r2SCAN predicts that GdOsIrSi2 (I-4m2) has an electronic density of states N(E_F) with SO coupling of 0.32 per eV per atom.
r2SCAN predicts that Sc₈BiSb₅ (#82) has an electronic density of states N(E_F) with SO coupling of 0.34 per eV per atom.